Calculated properties

1. methylated amorphous SiO2 (a model of SiOCH), with 2.8 Si-CH3 and 1.4 OH per nm², dicarbonyl(methylcyclopentadienyl)(nitrosyl)molybdenum adsorbed, 1.45 nm² cell: ωB97M-V//r2SCAN+rVV10 (remark: not checked against measurements; one patch of a glass that a learned potential made; the slab may have a lower form) non-dissociative adsorption energy (negative if bound) -0.93 eV